Calculated properties

tetragonal SrHfO3 (I4/mcm), +1.5% biaxial strain in the (001) plane; GGA-PBE; unit-cell parameter a 5.865 Å; lattice parameter c 8.266 Å; ρ_calc 7.336 g cm⁻³; average nearest-neighbor distance ⟨d_NN⟩ 2.204 Å; shortest O–neighbor distance in the first coordination shell 2.067 Å; longest O bond length in the first coordination shell 2.110 Å; vs observed: unstrained SrHfO3 (orthorhombic perovskite, Pnma): density = 7.6 g/cm³
In5P3As2 (Cm), -1.2% uniaxial strain along [010]; r²SCAN; unit-cell parameter a 14.05 Å; cell parameter along the b axis 4.184 Å; lattice parameter c 10.39 Å; ρ_calc 5.090 g cm⁻³; average nearest-neighbor distance ⟨d_NN⟩ 2.571 Å; shortest As–neighbor distance in the first coordination shell 2.619 Å